* chalcopyrite zinc tin nitride (I4̄2d, No. 122): HSE06 hybrid DFT least vertical distance from the electrons' band to the next, near its edge, in HSE06, up to 5 eV 2.68 eV
* tetragonal HgZnBe₂Te₄ (P4̄m2, No. 115): HSE06 hybrid DFT least vertical distance from the electrons' band to the next, near its edge, in HSE06, up to 5 eV 0.85 eV, greater of the two carriers' density-of-states masses in HSE06 0.32 mₑ
* orthorhombic InAsSe₃ (Pnma, No. 62), carriers: electrons: HSE06 hybrid DFT least vertical distance from the electrons' band to the next, near its edge, in HSE06, up to 5 eV 0.00 eV, limited density-of-states mass of the electrons in HSE06 0.57 mₑ
* cubic Ag₃Sn₂Ge₃P₆ (I4̄3m, No. 217), carriers: electrons: HSE06 hybrid DFT least vertical distance from the electrons' band to the next, near its edge, in HSE06, up to 5 eV 0.18 eV
* trigonal Cu₂ZnGaSi₂P₃S₃ (P3₁, No. 144): HSE06 hybrid DFT least vertical distance from the electrons' band to the next, near its edge, in HSE06, up to 5 eV 0.01 eV, limited density-of-states mass of the electrons in HSE06 1.30 mₑ
* gamma-GeTe (Pnma), carriers: electrons: HSE06 hybrid DFT least vertical distance from the electrons' band to the next, near its edge, in HSE06, up to 5 eV 0.00 eV
* orthorhombic antimony telluroiodide (Pnma, No. 62), carriers: electrons: HSE06 hybrid DFT least vertical distance from the electrons' band to the next, near its edge, in HSE06, up to 5 eV 0.00 eV, limited density-of-states mass of the electrons in HSE06 0.71 mₑ
* monoclinic ZnBe₂Te₃ (Cc, No. 9): HSE06 hybrid DFT least vertical distance from the electrons' band to the next, near its edge, in HSE06, up to 5 eV 0.27 eV
* NaBaP (P-62m): HSE06 hybrid DFT least vertical distance from the electrons' band to the next, near its edge, in HSE06, up to 5 eV 0.40 eV, limited density-of-states mass of the electrons in HSE06 0.38 mₑ
* cubic TaRhGe (F4̄3m, No. 216): HSE06 hybrid DFT least vertical distance from the electrons' band to the next, near its edge, in HSE06, up to 5 eV 0.42 eV
* orthorhombic Cd₃Zn₂TeSe₄ (Imm2, No. 44): HSE06 hybrid DFT least vertical distance from the electrons' band to the next, near its edge, in HSE06, up to 5 eV 1.85 eV, limited density-of-states mass of the electrons in HSE06 0.12 mₑ
* BaIn2Se2 (R-3m), carriers: both: HSE06 hybrid DFT least vertical distance from the electrons' band to the next, near its edge, in HSE06, up to 5 eV 0.66 eV, hole mass in HSE06, in the lightest direction 0.27 mₑ, hole mass in HSE06, in the heaviest direction 0.44 mₑ, assured density-of-states mass of the holes in HSE06 0.34 mₑ, complexity factor of the holes in HSE06 0.9, assured complexity factor of the holes in HSE06 0.9